1. shorted metal/Zn0.67Mg0.33O/metal structure ((0001)-oriented wurtzite film, Hf(0001) electrodes), 8 cation layers thick, ordered alloy with zigzag minority-cation chains, hcp Hf strained to match the film, single domain: r²SCAN+rVV10 (remark: not checked against measurements; an interface reacted; a band edge is near the Fermi level in r2SCAN+rVV10, so carriers may spill into the film) out-of-plane internal field E_int in the film (positive if parallel to the polarization) 1.2 MV/cm
2. short-circuited Ir(111)/Hf0.5Zr0.5O2(111)/Ir(111) capacitor with the film in the ferroelectric Pca2_1 phase, 6 cation planes thick, ordered alloy, fcc Ir strained to fit the film, abrupt single-domain model, polarization counted from cubic fluorite, with 1/2 O removed for each outermost cation at its top interface, polarized away from the top interface: RPBE on r²SCAN+rVV10 geometries (remark: not checked against measurements) out-of-plane internal field E_int in the film (positive if parallel to the polarization) 1.8 MV/cm
3. (001)-oriented polar orthorhombic Hf0.5Zr0.5O2 (space group Pca2_1) between short-circuited (110)-oriented tungsten electrodes, thickness 8 cation planes, chemically ordered alloy, bcc-W strained in plane to the ferroelectric, atomically sharp interfaces, monodomain, polarization with respect to the cubic fluorite phase: LDA on r²SCAN+rVV10 geometries (remark: not checked against measurements) out-of-plane internal field E_int in the film (positive if parallel to the polarization) 2.5 MV/cm
4. tetragonal BaTiO3 (001) (space group P4mm) grown on SrO-terminated SrRuO3(001) and capped by SrO-terminated SrMoO3(001), in short circuit, 17 cation planes thick, ending in TiO2, cubic perovskite SrRuO3 and cubic perovskite SrMoO3 strained to fit the film, abrupt single-domain model, polarized away from the top interface, reached by spontaneous reversal from the opposite polarity: r²SCAN+rVV10 (remark: not checked against measurements; sensitive to the k-mesh; sensitive to spin; a band edge is near the Fermi level in r2SCAN+rVV10, so carriers may spill into the film) out-of-plane internal field E_int in the film (positive if parallel to the polarization) -0.6 MV/cm
5. a shorted capacitor of wurtzite AlN (0001) between Pt(111) electrodes, 8 cation planes thick, fcc Pt strained to fit the film, abrupt single-domain model, with 1 N added for each outermost cation at its top interface, polarized away from the top interface: PBEsol on r²SCAN+rVV10 geometries (remark: not checked against measurements; an electrode reconstructed) out-of-plane internal field E_int in the film (positive if parallel to the polarization) -2.8 MV/cm
6. a shorted capacitor of polar (Pca21) Hf0.5Zr0.5O2 (001) between Mo-ended MoN(0001) electrodes, 8 cation planes thick, ordered alloy, NiAs-type MoN strained to fit the film, abrupt single-domain model, polarization counted from cubic fluorite: PBEsol in Quantum ESPRESSO on r²SCAN+rVV10 geometries (remark: not checked against measurements; the electrode is strained by up to 8.1%) out-of-plane internal field E_int in the film (positive if parallel to the polarization) 5.2 MV/cm
7. a shorted capacitor of wurtzite GaN (0001) between SrO-ended SrNbO3(001) electrodes, 8 cation planes thick, cubic perovskite SrNbO3 strained to fit the film, abrupt single-domain model: r²SCAN+rVV10 (remark: not checked against measurements; an electrode reconstructed; carriers spilled into the film in r2SCAN+rVV10, so barriers and fields reflect a pinned band edge, not the interface) out-of-plane internal field E_int in the film (positive if parallel to the polarization) -15.4 MV/cm
8. a shorted capacitor of polar (Pca21) Hf0.5Zr0.5O2 (001) between Mo(110) electrodes, 8 cation planes thick, ordered alloy, bcc Mo strained to fit the film, abrupt single-domain model, polarization counted from cubic fluorite, with Sc in place of all the outermost cations and 1/2 O removed for each outermost cation at its top interface, polarized toward the top interface: LDA on r²SCAN+rVV10 geometries (remark: not checked against measurements; the film became distorted at an interface) out-of-plane internal field E_int in the film (positive if parallel to the polarization) -3.6 MV/cm
9. a shorted capacitor of wurtzite ZnO (0001) between NiAl(110) electrodes, 8 cation planes thick, CsCl-type NiAl strained to fit the film, abrupt single-domain model: PBEsol on r²SCAN+rVV10 geometries (remark: not checked against measurements; carriers spilled into the film in r2SCAN+rVV10, so barriers and fields reflect a pinned band edge, not the interface) out-of-plane internal field E_int in the film (positive if parallel to the polarization) 4.9 MV/cm
10. short-circuited Pt(111)/Hf0.5Zr0.5O2(111)/Pt(111) capacitor with the film in the ferroelectric Pca2_1 phase, 6 cation planes thick, ordered alloy, fcc Pt strained to fit the film, abrupt single-domain model, polarization counted from cubic fluorite, with 1/2 O removed and 1/2 N added for each outermost cation at its top interface, polarized away from the top interface: RPBE on r²SCAN+rVV10 geometries (remark: not checked against measurements) out-of-plane internal field E_int in the film (positive if parallel to the polarization) 1.6 MV/cm
11. a shorted capacitor of polar (Pca21) Hf0.5Zr0.5O2 (001) between Ti-ended TiN(111) electrodes, 8 cation planes thick, ordered alloy, rock-salt TiN strained to fit the film, abrupt single-domain model, polarization counted from cubic fluorite, with Ru in place of the metal of the electrode's first plane at its top interface, polarized away from the top interface: LDA on r²SCAN+rVV10 geometries (remark: not checked against measurements; the film became distorted at an interface) out-of-plane internal field E_int in the film (positive if parallel to the polarization) -4.8 MV/cm
12. (001)-oriented polar orthorhombic ZrO2 (space group Pca2_1) between short-circuited (110)-oriented molybdenum electrodes, 8 cation planes thick, bcc Mo strained to fit the film, abrupt single-domain model, polarization counted from cubic fluorite, with 1/2 F added for each outermost cation at its top interface, polarized away from the top interface: TASK on r²SCAN+rVV10 geometries (remark: not checked against measurements) out-of-plane internal field E_int in the film (positive if parallel to the polarization) -0.2 MV/cm